{"compound": "F₅Tl₂", "space_group": "C2/c", "method": "HSE06 hybrid DFT", "theoretical Eg [eV]": 0.0}
{"compound": "descloizite (lead zinc vanadate hydroxide)", "method": "r2SCAN meta-GGA", "11 component of the elastic stiffness tensor in Voigt notation [GPa]": 122, "12 component of the elastic stiffness tensor in Voigt notation [GPa]": 57.5, "13 component of the elastic stiffness tensor in Voigt notation [GPa]": 54.3, "22 component of the elastic stiffness tensor in Voigt notation [GPa]": 143, "23 component of the elastic stiffness tensor in Voigt notation [GPa]": 60.8, "33 component of the elastic stiffness tensor in Voigt notation [GPa]": 181}
{"compound": "AlRhRuTa", "space_group": "F4̄3m", "method": "r2SCAN meta-GGA", "net magnetization [μB per atom]": 0.2}
{"compound": "MoNi₂Pt₂", "space_group": "C2/m", "method": "r2SCAN meta-GGA", "average Mo Bader charge [e]": 1.08, "average Ni Bader charge [e]": 0.08, "average Pt Bader charge [e]": -0.62}
{"compound": "GaNaSSe", "space_group": "Cc", "method": "r2SCAN+rVV10", "electron effective mass along [010] [m0]": 0.26, "electron effective mass at 12° from the normal to the bc plane [m0]": 0.28, "electron effective mass in a direction tilted 12 degrees from the c axis [m0]": 0.29}
{"compound": "As₂Hf₆Zn", "space_group": "P6̄2m", "method": "r2SCAN meta-GGA", "average Hf Bader charge [e]": 0.91, "average Zn Bader charge [e]": -1.69, "average As Bader charge [e]": -1.89}
{"compound": "Y2Cu2Zn", "space_group": "Immm", "method": "r2SCAN meta-GGA", "closest Cu–Cu contact distance [Å]": 2.52, "Cu–Zn nearest-neighbor distance [Å]": 2.59, "Y–Cu nearest-neighbor distance [Å]": 2.90}
{"compound": "C8H24Cl2N2O", "space_group": "C2/c", "method": "r2SCAN+rVV10", "44 component of the elastic stiffness tensor in Voigt notation [GPa]": 4.6, "55 component of the elastic stiffness tensor in Voigt notation [GPa]": 11.3, "66 component of the elastic stiffness tensor in Voigt notation [GPa]": 3.5, "15 component of the elastic stiffness tensor in Voigt notation [GPa]": 3.4, "25 component of the elastic stiffness tensor in Voigt notation [GPa]": 2.5, "35 component of the elastic stiffness tensor in Voigt notation [GPa]": 6.3}
{"compound": "BaMn₂O₈", "space_group": "Fddd", "method": "r2SCAN meta-GGA", "rigidity modulus [GPa]": 28.3, "E [GPa]": 72.5, "negative ratio of transverse to axial strain": 0.28, "ρ [g cm⁻³]": 4.22, "bulk modulus B [GPa]": 38.6, "universal elastic anisotropy index": 4.1, "observed": "density 3.77 g/cm³ (298 K)"}
{"compound": "LiMn₃O₁₂P₃", "space_group": "C2/c", "method": "r2SCAN+U", "E_f [eV per atom]": -2.4}
{"compound": "Sc2Pd3", "space_group": "Cmcm", "method": "r2SCAN meta-GGA", "bulk resistivity times mean free path along the axis where the product is largest [×10⁻¹⁶ Ω m²]": 14.1}
{"compound": "CNb₃Ni₃", "space_group": "Fd3̄m", "method": "r2SCAN meta-GGA", "E_f [eV per atom]": -0.3}
{"compound": "BaEr2Si3O10", "space_group": "P21/m", "method": "r2SCAN meta-GGA", "ΔE(VB1–VB2) [eV]": 0.00}
{"compound": "La4Al13", "space_group": "C2/m", "method": "r2SCAN meta-GGA", "La 5d orbital occupancy per atom": 2.4, "EF-referenced center of mass of the occupied La 5d partial DOS [eV]": -1.84, "La 4f orbital occupancy per atom": 0.1, "EF-referenced center of mass of the occupied La 4f partial DOS [eV]": -1.35, "Al 3p orbital occupancy per atom": 2.1, "EF-referenced center of mass of the occupied Al 3p partial DOS [eV]": -3.11}
{"compound": "La₆Sn₂Zn", "space_group": "P6̄2m", "method": "r2SCAN meta-GGA", "bulk resistivity times mean free path along the axis where the product is largest [×10⁻¹⁶ Ω m²]": 43.1, "transport spin polarisation [%]": 23}
{"compound": "La₂MgNi₃P₄", "space_group": "P4̄m2", "method": "r2SCAN meta-GGA", "DOS at the Fermi level [per eV per atom]": 0.30}
{"compound": "TaRhCu", "space_group": "Imm2", "method": "r2SCAN meta-GGA", "11 component of the elastic stiffness tensor in Voigt notation [GPa]": 275, "12 component of the elastic stiffness tensor in Voigt notation [GPa]": 223, "13 component of the elastic stiffness tensor in Voigt notation [GPa]": 143, "22 component of the elastic stiffness tensor in Voigt notation [GPa]": 287, "23 component of the elastic stiffness tensor in Voigt notation [GPa]": 197, "33 component of the elastic stiffness tensor in Voigt notation [GPa]": 398}
{"compound": "Co₅Sc₁₂Sn", "space_group": "Immm", "method": "r2SCAN meta-GGA", "bulk resistivity times mean free path along the axis where the product is largest [×10⁻¹⁶ Ω m²]": 51.3, "transport spin polarisation [%]": 9}
{"compound": "Pu₂Rb₃S₆Sc", "space_group": "C2/m", "method": "HSE06 hybrid DFT", "theoretical smallest valence-to-conduction band separation at the same k-point [eV]": 2.52}
{"compound": "YScRuIn", "space_group": "P4mm", "method": "r2SCAN meta-GGA", "intraband plasma frequency [eV]": 4.20, "rms electron group velocity at EF [×10⁵ m/s]": 6.06, "ρ0 × λ [×10⁻¹⁶ Ω m²]": 17.4, "minimum plasma energy ħω_p [eV]": 3.86, "highest plasma frequency ωp in any direction [eV]": 4.82, "ρ0λ along the best axis [×10⁻¹⁶ Ω m²]": 12.9}
{"compound": "brushite (CaHPO₄·2H₂O)", "method": "r2SCAN+rVV10", "mean Bader atomic volume of calcium [Å^3]": 11.5, "mean Bader atomic volume of hydrogen [Å^3]": 1.7, "mean Bader atomic volume of phosphorus [Å^3]": 2.8, "mean Bader atomic volume of oxygen [Å^3]": 16.0}
{"compound": "TaRu3Al2", "space_group": "P4/mmm", "method": "r2SCAN meta-GGA", "unscreened intraband plasma energy [eV]": 4.93, "smallest principal value of unscreened ħω_p [eV]": 4.63, "lowest volume plasmon energy Ep [eV]": 23.89, "αs (opaque sample) [%]": 50, "VLT (10 nm film) [%]": 21, "width of the hyperbolic region [eV]": 0.00}
{"compound": "Ir₃La₂RuSi₄", "space_group": "P4̄m2", "method": "r2SCAN meta-GGA", "DOS at EF with SOC [per eV per atom]": 0.48, "atomisation energy per atom including spin-orbit effects [eV per atom]": 6.21}
{"compound": "GeNiV₂", "space_group": "P4/mmm", "method": "r2SCAN meta-GGA", "3d-projected local density of states at the Fermi level per eV per vanadium atom": 0.50, "3d-projected local density of states at the Fermi level per eV per nickel atom": 0.49, "4s-projected local density of states at the Fermi level per eV per germanium atom": 0.004, "4p-projected local density of states at the Fermi level per eV per germanium atom": 0.14}
{"compound": "trichromium dicarbide (Cr₃C₂)", "space_group": "R3̄c", "method": "r2SCAN meta-GGA", "intraband plasma frequency [eV]": 1.81, "rms electron group velocity at EF [×10⁵ m/s]": 1.48, "ρ0 × λ [×10⁻¹⁶ Ω m²]": 24.7, "minimum plasma energy ħω_p [eV]": 1.66, "highest plasma frequency ωp in any direction [eV]": 1.89, "ρ0λ along the best axis [×10⁻¹⁶ Ω m²]": 23.8}
{"compound": "Rb3Pb2PaS6", "space_group": "C2/m", "method": "r2SCAN+rVV10", "electron effective mass for density of states calculations [m0]": 18, "conduction-band effective DOS at room temperature [cm^-3]": 1.9e+21, "ΔE to next CB [eV]": 0.12, "hole effective mass [m0]": 1.0, "m*_DOS,h [m0]": 2.5, "valence band effective density of states Nv at room temperature [cm^-3]": 9.7e+19}
{"compound": "MgMn₂Ni₉", "space_group": "P4/mmm", "method": "r2SCAN meta-GGA", "reflectivity at 450 nm [%]": 59, "reflectivity at 550 nm [%]": 63, "reflectivity at 633 nm [%]": 62, "reflectivity at 650 nm [%]": 60}
{"compound": "H₅LaPt", "space_group": "C2/c", "method": "r2SCAN meta-GGA", "DOS at the Fermi level [per eV per atom]": 0.083}
{"compound": "pyrite-type cobalt ditelluride", "method": "r2SCAN meta-GGA", "net magnetization [μB per atom]": 0.3}
{"compound": "Al₂PdPtTi₂", "space_group": "P6̄m2", "method": "r2SCAN meta-GGA", "E_f [eV per atom]": -0.8}
{"compound": "AsCaSbSrZn", "space_group": "Cmc2₁", "system": "121Sb Mössbauer effect", "method": "r2SCAN+rVV10", "δ(Sb) relative to InSb [mm/s]": 1.28, "Sb quadrupole coupling constant [mm/s]": 8.41, "electric field gradient (EFG) Vzz at antimony nuclei [×10²¹ V/m²]": -19.2, "asymmetry parameter η of the Sb EFG tensor": 0.73}
{"compound": "AlLaMgPt", "space_group": "Cmc2₁", "method": "r2SCAN meta-GGA", "theoretical SOC-corrected band gap [eV]": 0.00}